| compound | symmetry | method | magnetic moment [μB/atom] |
|---|---|---|---|
| Bi2PoO2 | I4/mmm, no. 139 | r²SCAN+rVV10 | 0.00 |
| TiB4F3 | P4/mmm, no. 123 | GGA-PBE | 0.17 |
| Rb2Te7 | R-3, no. 148 | r²SCAN+rVV10 | 0.00 |
| RbBe2PS | I4mm, no. 107 | r2SCAN meta-GGA | 0.00 |
| HfCoH3 | Cmcm, no. 63 | r2SCAN meta-GGA | 0.00 |
| Zr3O | R-3c, no. 167 | GGA-PBE | 0.00 |
| Hf3AuO | Pm-3m, no. 221 | GGA-PBE | 0.00 |
| Cs2PoO3 | P-3, no. 147 | GGA-PBE | 0.00 |
| Sr3Zn5 | Fdd2, no. 43 | r2SCAN meta-GGA | 0.00 |
| Cs3W5S10F3 | P-1, no. 2 | r²SCAN+rVV10 | 0.00 |
| SrMnF5 | C2/c | r²SCAN+U | 0.00 |
| In3MoBr5 | C2/m, no. 12 | r²SCAN+U | 0.00 |